First-principles data

With MS0, we obtain for a S dopant on an As site in chalcopyrite CdGeAs$_{2}$ (1-in-16 replacement) (remark: doubtful: it includes the strain energy of another functional's geometry) a ΔE$_{sub}$ of 0.22 eV. With PET-OMat-S+D3(BJ) (machine-learned potential), we obtain for a Sn dopant on a Se site (site 1 of 2) in β-SeO$_{2}$ (Pmc2$_{1}$) (1-in-16 replacement) a ΔE$_{sub}$ of -2.09 eV. With r2SCAN, we obtain for a Hf dopant on a Mg site in cubic Mg$_{2}$Ge (1-in-16 replacement) a ΔE$_{sub}$ of 1.10 eV. With vdW-DF-cx, we obtain for a Ge dopant on a Si site in orthorhombic Ba$_{2}$SiO$_{4}$ (1-in-4 replacement) (remark: doubtful: it includes the strain energy of another functional's geometry) a ΔE$_{sub}$ of 3.87 eV. Calculations on a Zr dopant on a Sn site in cubic SnTe (1-in-16 replacement) with LDA (remark: doubtful: it includes the strain energy of another functional's geometry) yield a ΔE$_{sub}$ of 0.02 eV. With r2SCAN, we obtain for a Br dopant on a Se site in ordered SnSe$_{0.25}$Te$_{0.75}$ (Cmmm) (1-in-4 replacement) a ΔE$_{sub}$ of 0.23 eV. With PBEsol, we obtain for Ag substituting for Ti (14-fold site) in Ti (P6/mmm) (1 in 36) a ΔE$_{sub}$ of 0.44 eV. Calculations on a Mo dopant on a Zr site in Al$_{4}$Zr$_{2}$C$_{5}$ (R-3m) (1-in-6 replacement) with HSE06 yield a ΔE$_{sub}$ of 2.57 eV. Calculations on Ag substituting for Pd in BaPd2Al3 (P6/mmm) (1 in 12) with PET-OMat-S (machine-learned potential) yield a ΔE$_{sub}$ of 1.11 eV. With SG4, we obtain for a Ge dopant on a P site in rock-salt InP (1-in-16 replacement) a ΔE$_{sub}$ of 0.55 eV. Calculations on a Cl dopant on a S site (next to 2 Cd and 2 Mg) in ordered Mg$_{0.25}$Cd$_{0.75}$S (P-4m2) (1-in-16 replacement) with HSE06 (remark: doubtful: it includes the strain energy of another functional's geometry) yield a ΔE$_{sub}$ of 1.00 eV. With PET-OMAD-S+D3(BJ) (machine-learned potential), we obtain for Ge substituting for Al (next to 4 As) in GaAl3P2As2 (P-4m2) (1 in 12) a ΔE$_{sub}$ of 0.90 eV.